crystal, system, theory, remark, result
reaction 4/3 Al(C2H5)3(g) + NiCp(NO)(g) → NiAl(s) + 1/3 AlCp(g) + 2/3 CpH(g) + 4 C2H4(g) + 5/3 H2(g) + NO(g), -, RPBE//rev-vdW-DF2, "this method missed its lab check, putting depositions too far uphill", "electronic reaction energy ΔEr 3.06 eV; free energy change of the reaction at 200 °C, 1 bar of each gas -0.90 eV; free energy change of the reaction at 300 °C, 1 bar of each gas -1.61 eV; free energy change of the reaction at 400 °C, 1 bar of each gas -2.30 eV"
"methylated a-SiO2 slab modeling SiOCH, bearing 2.8 Si-CH3 groups and 1.4 OH groups per nm²", "reaction O-H* + BuCHCH2 → O-(BuCHCH2·H)* (BuCHCH2 = 1-hexene), cell footprint 1.45 nm², gas pressure set to 10 Pa", transition-state theory on optB88-vdW//r2SCAN+rVV10, r2SCAN+rVV10 missed its lab check on sticking probabilities; one patch of a glass that a learned potential made; the slab may have a lower form, "log10 of net reaction events per site per second at 150 °C, disregarding competing reactions -11.7; log10 of net reaction events per site per second at 250 °C, disregarding competing reactions -9.7; log10 of net reaction events per site per second at 350 °C, disregarding competing reactions -8.4; log10 of net reaction events per site per second at 450 °C, disregarding competing reactions -7.6"